Computed values

We ran DFT (LDA) on ordered AlSe0.5S0.5 [R3m] and found that its calculated lowest direct bandgap is 2.308 eV.